Computed values

Crystal; Symmetry; Functional; Mean distance from the S site to its first shell of neighbours [Å]
ZnNS3; C2/m; PBE+D3(BJ); 1.710
AgLiP2S6; C2, No. 5; PBEsol; 2.076
Mn2LiNaS4; Pm, No. 6; PBE; 2.565
GeBiSbS4; Cm, No. 8; rev-vdW-DF2; 2.826
VTa3S10; Pm, No. 6; PBEsol; 2.497
TaSbS5; P2/m; PBEsol; 2.495
Al2GaInS6; Pm, No. 6; PBEsol; 2.382
BiSbS3; C2/m, No. 12; PBE+D3(BJ); 2.810